{"compound": "single Ti adatom on free-standing pristine monolayer h-BN under 6% biaxial tensile strain", "system": "at the energy maximum along the penetration reaction coordinate", "method": "r²SCAN+rVV10", "distance of the atom from the monolayer mid-plane [Å]": 0.27, "net atomic charge of Ti from Bader analysis [e]": 1.51, "μ_Ti (Hirshfeld) [Bohr magnetons]": 0.80, "total spin magnetic moment [Bohr magnetons]": 0.0, "d_min(Ti–N) [Å]": 1.95, "d_min(Ti–B) [Å]": 2.08}
{"compound": "single Ta adatom on free-standing pristine monolayer h-BN under 4% biaxial tensile strain", "system": "in its adsorbed configuration", "method": "r²SCAN+rVV10", "remark": "this method missed its lab check", "distance of the atom from the monolayer mid-plane [Å]": 1.86}
{"compound": "one Sc atom on free-standing monolayer 1T-HfS2 with two S vacancies, one in each face and as close as they can be", "system": "at the transition state for passing through", "method": "r²SCAN+rVV10", "distance of the atom from the monolayer mid-plane [Å]": 0.94, "net atomic charge of Sc from Bader analysis [e]": 1.58, "d_min(Sc–S) [Å]": 2.46, "d_min(Sc–Hf) [Å]": 2.88, "energy cost of deforming the sheet [eV]": 2.83}